Computed values

[ωB97M-V//ωB97X-D3(BJ)] gas-phase dissociative electron attachment e⁻ + NiF(dmamp) → Ni(dmamp) + F⁻, dmamp: 1-dimethylamino-2-methyl-2-propoxo (remark: not checked against measurements): thermochemical threshold energy at 0 K = 1.95 eV
[CCSD(T)//ωB97X-D3(BJ)] dissociative electron ionisation of an isolated MoCl₂Br₃ molecule into MoCl₂Br₂⁺, atomic bromine and 2 outgoing electrons (remark: not checked against measurements; some of this molecule's thresholds have a large triples correction): thermochemical threshold energy at 0 K = 9.82 eV
[B2GP-PLYP-D3(BJ)//ωB97X-D3(BJ)] gas-phase dissociative ionization e⁻ + GaF3(NHMe2) → GaF3⁺ + HNMe2 + 2 e⁻ (remark: not checked against measurements): thermochemical threshold energy at 0 K = 15.94 eV
[B2GP-PLYP-D3(BJ)//ωB97X-D3(BJ)] e + WBr → W+ + Br- + e (ion-pair production, gas phase) (remark: not checked against measurements; includes a large, rough spin-orbit shift): thermochemical threshold energy at 0 K = 8.04 eV
[ωB97M-V//ωB97X-D3(BJ)] electron-induced heterolysis AsH₂(OH) → AsH₂⁺ + OH⁻ in the gas phase (remark: not checked against measurements): thermochemical threshold energy at 0 K = 10.84 eV
[B2GP-PLYP-D3(BJ)//ωB97X-D3(BJ)] gas-phase dissociative electron attachment e⁻ + Ga(EtCp)Me2 → GaMe2⁻ + EtCp (remark: not checked against measurements): thermochemical threshold energy at 0 K = 2.11 eV
[PBE0-D3(BJ)//ωB97X-D3(BJ)] gas-phase dissociative electron attachment e⁻ + BMe2(OCH2CF3) → BMe(OCH2CF3)⁻ + CH3 (remark: not checked against measurements): thermochemical threshold energy at 0 K = 3.91 eV
[PBE0-D3(BJ)//ωB97X-D3(BJ)] process VOF₃(g) + e⁻ → VF₃(g) + O⁺(g) + 2e⁻ (remark: not checked against measurements): thermochemical threshold energy at 0 K = 19.13 eV
[ωB97M-V//ωB97X-D3(BJ)] electron-induced heterolysis Y(NH₂)₂ → Y(NH₂)⁺ + NH₂⁻ in the gas phase (remark: not checked against measurements): thermochemical threshold energy at 0 K = 8.99 eV
[B2GP-PLYP-D3(BJ)//ωB97X-D3(BJ)] dissociative electron ionisation of an isolated IrO₂(OH) molecule into IrO(OH)⁺, atomic oxygen and 2 outgoing electrons (remark: not checked against measurements): thermochemical threshold energy at 0 K = 14.43 eV
[ωB97M-V//ωB97X-D3(BJ)] the gas-phase dissociative electron attachment e⁻ + SiCpF → SiF⁻ + Cp (remark: not checked against measurements): thermochemical threshold energy at 0 K = 2.61 eV
[B2GP-PLYP-D3(BJ)//ωB97X-D3(BJ)] gas-phase dissociative electron attachment e⁻ + Hf(OEt)4 → Hf(OEt)3 + OEt⁻ (remark: not checked against measurements): thermochemical threshold energy at 0 K = 3.55 eV